{"formula": "InTaSe2", "sg": "P-6m2", "case": "wavelength: 633, thickness: 10", "xc": "r2SCAN+rVV10, for the best-conducting or the mean polarisation", "remark": "above a zero of ε1 at 1.68 eV that is too damped to count", "lowest plasmon excitation energy (polarization-averaged or polarized along the best-conducting direction) [eV]": 8.78}